When the reaction Ge-H* + ZrCl4 → Ge-Cl* + ZrHCl3 (ligand's swap with surface hydrogen) on Ge(100)-(2×1):H, one H per surface dimer atom (1.28 nm² cell) is calculated with transition-state theory on ωB97M-V//r²SCAN+rVV10 (remark: not checked against measurements; the products lie above the transition state), the log10 k (s⁻¹) for barrier crossing from the adsorbed state, 300 °C is 0.6 and the log10 k (s⁻¹) for barrier crossing from the adsorbed state, 400 °C is 2.4.

When the reaction C2H5* + H* → C2H6(g) (recombinative desorption) at two top atoms that face each other across a trough (In-C2H5 and As-H) on otherwise clean InAs(110) (1.57 nm² cell) is calculated with transition-state theory on r²SCAN+rVV10 (remark: this method missed its lab check on barriers), the log10 of the rate coefficient for crossing the barrier, in s⁻¹, at 400 °C is 6.5, the log10 of the rate coefficient for crossing the barrier, in s⁻¹, at 550 °C is 7.6 and the log10 of the rate coefficient for crossing the barrier, in s⁻¹, at 700 °C is 8.3.

We ran transition-state theory on RPBE//r²SCAN+rVV10 on the reaction OH* + H2O2 → OOH* + H2O (surface group's replacement) on hydroxylated monoclinic HfO2(-111), with 2.3 terminal OH and 2.3 bridging OH per nm² (1.31 nm² cell) (remark: not checked against measurements; the barrier may be largely the molecule's release from another site; the products lie above the transition state; the reference surface relaxed to a lower form; the surface rearranged as it relaxed) and found that its log10 k for the surface reaction of the adsorbed reactant (k in s⁻¹, 100 °C) is 9.2, its log10 k for the surface reaction of the adsorbed reactant (k in s⁻¹, 200 °C) is 10.0, its log10 k for the surface reaction of the adsorbed reactant (k in s⁻¹, 300 °C) is 10.5 and its log10 k for the surface reaction of the adsorbed reactant (k in s⁻¹, 400 °C) is 10.8.

We ran transition-state theory on HSE06-D3(BJ)//r²SCAN+rVV10 with a CCSD(T) cluster correction on the reaction GeH3SiH3(g) + H* → GeH3* + SiH4(g) (exchange with a surface group; the molecule's Ge atom gives one of its own H atoms to the leaving group, and takes the surface's) at a surface Si atom on hydrogen-passivated silicon (111) surface (1.15 nm² cell) (remark: not checked against measurements) and found that its log10 k for the surface reaction of the adsorbed reactant (k in s⁻¹, 800 °C) is 5.7.